Simulation summary

When the H3PO4-assisted hydrolysis of the Si–N bond of SiF2-NH in the SiF2NH(SiH2NH) ring (a silicon nitride cluster model) in aqueous solution (plus 3 explicit H2O, etchant conc. 1 M, proceeding associatively) is calculated with ωB97M-V/SMD//B3LYP-D4 (remark: this method missed its lab check), the electronic energy of the sixth transition state relative to the separated reactants (Si-N breaks) is -122.5 kJ/mol and the electronic energy of the product complex relative to the separated reactants is -176.6 kJ/mol.